DFT results

Within DD-PBE0 on HSE06 geometries, Te on O's site in bixbyite In2O3 (Ia-3) (charge +1, spin 1/2, about C1 symmetry, nucleus: In with 6 O at 2.13 to 2.22 Å, 5.51 Å from the atom with the most spin) (remark: this charge is never the stable one) is found to have a quadrupole coupling eQVzz/h of ¹¹⁵In of -107 MHz and a net spin on the atom (in its Voronoi cell) of 0.003 electrons.